We ran PET-MAD-S 1.6 (machine-learned potential) on LiK5O2Po [P4/mmm, #123] and found that its lowest ω_opt(Γ) (< 0 if imaginary) is 71.54 1/cm.

We ran B3PW91 on HgSr2O2Cl2 [C2/m, #12] ((001) biaxial strain, ε = +0.5%) and found that its calculated smallest valence-to-conduction band gap at the same k-point is 5.647 eV.

When RuN2 [Pnnm] is calculated with MACE-MPA-0 (machine-learned potential), the ΔEf is 0.3 eV atom⁻¹.

We ran r²SCAN+D3(BJ) on AgHSe [Aem2] (+1% biaxial strain in the (100) plane) and found that its calculated smallest valence-to-conduction band gap at the same k-point is 1.981 eV.

When the silver zinc indium sulfide AgZn2InS4 [I-42m, #121] is calculated with TM, the average volume per atom is 22 Å^3/atom.

We ran r²SCAN on GeSi2 [I-4m2] (-3% biaxial strain in the (001) plane) and found that its out-of-plane strain ε⊥ for the (001) orientation is 2.152 %.

We ran PBEsol on CuAl2-type iron digermanide (+2.4% biaxial strain parallel to (110), zero out-of-plane strain) and found that its lowest ω_opt(Γ) (< 0 if imaginary) is 124.0 1/cm.

We ran HSE03 on HfIn2 [P4/mmm] and found that its average volume per atom is 24 Å^3/atom.

When the rubidium potassium lanthanum iodide RbK2LaI6 [R3, #146] is calculated with MS0, the calculated smallest valence-to-conduction band gap at the same k-point is 3.893 eV.

When InGa2AlN2As2 [Pm] (at 2 GPa) is calculated with r²SCAN+SOC, the average DOS within approximately ±0.2 eV of the Fermi level is 0.117 states/eV per atom.

When Mn3MoS8 [R-3m] is calculated with r²SCAN+rVV10, the net magnetization is 0.9 Bohr magnetons per atom.

We ran PET-MAD-S 1.6 (machine-learned potential) on AuLi [I41/amd] (remark: without LO-TO splitting) and found that its ω_max(Γ) is 357 1/cm.

When ScInSb2Te6 [Imm2] is calculated with SG4, the average volume per atom is 30 Å^3/atom.

When CuK4RbO2Te [P4/mmm, #123] is calculated with vdW-DF-cx, the average volume per atom is 29 Å^3/atom.

When intermetallic Ti2Cr [Cmcm, #63] (at a pressure of 8 GPa) is calculated with HSE06, the average volume per atom is 14 Å^3/atom.

When the molybdenum iron scandium nitride MoFe2ScN [P4/mmm, #123] is calculated with WC, the net magnetization is 0.0 Bohr magnetons per atom.

When the tin magnesium selenide SnMgSe2 [P63mc, #186] (+1.6% axial strain in the [1-100] direction) is calculated with LDA, the calculated smallest valence-to-conduction band gap at the same k-point is 1.459 eV.

When MgYCuP2 [P3m1] is calculated with HSE06, the average electron effective mass is 0.44 mₑ.

When intermetallic SrLiZn [P4/nmm, #129] is calculated with WC, the average DOS within approximately ±0.2 eV of the Fermi level is 0.835 states/eV per atom.

We ran LDA on Ga3InPSb2As [Pmm2, #25] (-2% axial strain in the [001] direction) and found that its strain energy is 2.059 meV/atom and its uniaxial stress (+ tensile, − compressive) is -1.236 GPa.

We ran HSE06 on BiBa2SbO6 [R-3, #148] (using the Sr2BiSbO6 cell parameters) and found that its lowest ω_opt(Γ) (< 0 if imaginary) is 51.79 1/cm.

We ran PET-OMat-S (machine-learned potential) on FeB4 [Immm] and found that its lowest ω_opt(Γ) (< 0 if imaginary) is 387.4 1/cm.

We ran r²SCAN+SOC on the cesium yttrium cadmium chloride CsYCdCl6 [P312, #149] (remark: doubtful) and found that its directional harmonic mean hole mass ⟨1/mh*⟩⁻¹ is 5.830 mₑ.

When RbNa2PS4 [I-42m, #121] is calculated with HSE06, the average electron effective mass is 0.70 mₑ.